Rb2GeTeO6 in R3 by DFT (r2SCAN) => formation enthalpy -1.6 eV atom⁻¹
C13H5F5O2 in P21 by r2SCAN+rVV10 => formation enthalpy -0.5 eV atom⁻¹
V4Zn2CN in P-3m1 by DFT (r2SCAN) => formation enthalpy -0.6 eV atom⁻¹
FeCr2O4 in I41/amd by r2SCAN+U => formation enthalpy -2.2 eV atom⁻¹; vs experiment: FeCr2O4 (chromite, Fd-3m): formation enthalpy = -1458.6 kJ/mol (298 K)